First-principles data

pristine Ru(0001), C atom (bonded to O and Ru, and to 3 Ru of the surface; one of 2 alike) of intact adsorbed RuCpEt(CO)2, surface coverage 0.99 nm⁻² by r²SCAN on r²SCAN+rVV10 geometries (remark: at best metastable, as a reacted form is lower) -> Bader effective charge of carbon in the ground state 0.43 e, QTAIM charge of C in the presence of the core hole, including the hole's charge -0.27 e, number of electrons gained by the adsorbate on core-hole formation from Bader analysis, which overestimates the charge transfer 1.09
Mo(110), with half a layer of O in threefold hollows (2×1), C atom (bonded to 3 C and Ru; one of 2 alike) of intact adsorbed tricarbonyl(2,3-dimethylbutadiene)ruthenium, coverage 0.89 per nm² by r²SCAN on r²SCAN+rVV10 geometries (remark: at best metastable, as a reacted form is lower) -> Bader effective charge of carbon in the ground state -0.10 e, QTAIM charge of C in the presence of the core hole, including the hole's charge -1.21 e, number of electrons gained by the adsorbate on core-hole formation from Bader analysis, which overestimates the charge transfer 0.82
am-SiO2 with a surface concentration of 4.1 Si-CH3 moieties per nm², C atom (in C3H6O; bonded to 3 H and C; one of 2 alike) of reacted acetone (turned into C4H9O (with CH3 from the slab, on Si)), surface coverage 0.69 nm⁻² by r²SCAN on r²SCAN+rVV10 geometries (remark: one small patch, and a learned potential made the glass; other products may be lower) -> Bader effective charge of carbon in the ground state 0.03 e, QTAIM charge of C in the presence of the core hole, including the hole's charge -1.10 e, number of electrons gained by the adsorbate on core-hole formation from Bader analysis, which overestimates the charge transfer 0.21, range (max − min) of C 1s shifts over like atoms in the initial-state approximation 0.18 eV
clean (100) surface of silicon with p(2×2) ordering of buckled dimers, C atom (in C5MoO5; bonded to O and Mo; one of 5 alike) of reacted Mo(CO)6 (split into C5MoO5 (on Si) and CO (on Si)), surface coverage 0.85 nm⁻² by r²SCAN on r²SCAN+rVV10 geometries (remark: other products may be lower; less sure, as electrons probably drifted into a level that the hole pulls down) -> QTAIM charge of C in the presence of the core hole, including the hole's charge 0.31 e, number of electrons gained by the adsorbate on core-hole formation from Bader analysis, which overestimates the charge transfer 0.34
hydroxylated monoclinic HfO2(-111), with 2.3 terminal OH and 2.3 bridging OH per nm², C atom (bonded to 3 H and C; one of 4 alike) of intact adsorbed Hf(NEtMe)4, coverage 0.76 per nm² by r²SCAN on r²SCAN+rVV10 geometries -> Bader effective charge of carbon in the ground state 0.01 e, QTAIM charge of C in the presence of the core hole, including the hole's charge -1.09 e, number of electrons gained by the adsorbate on core-hole formation from Bader analysis, which overestimates the charge transfer 0.15, range (max − min) of C 1s shifts over like atoms in the initial-state approximation 0.47 eV
α-Al2O3 (0001) (hydroxylated, bridging OH: 15.3 nm⁻²), C atom (in C2F3O2; bonded to 2 O and C) of the adsorbed product of the step OH* + CF3COOH → O2CCF3* + H2O, surface coverage 0.73 nm⁻² by r²SCAN on r²SCAN+rVV10 geometries (remark: the product may have lower forms; less sure, as electrons probably drifted into a level that the hole pulls down) -> QTAIM charge of C in the presence of the core hole, including the hole's charge 0.59 e, number of electrons gained by the adsorbate on core-hole formation from Bader analysis, which overestimates the charge transfer 0.26